[PBE+U] LiYCo2F8 (I422, tetragonal): a-axis lattice constant = 5.248 Å, length of lattice vector c = 10.43 Å